Calculated properties

PBEsol predicts that GaSb (space group P2/m) has a mean distance from the Sb site to its 12 nearest neighbours of 3.188 Å.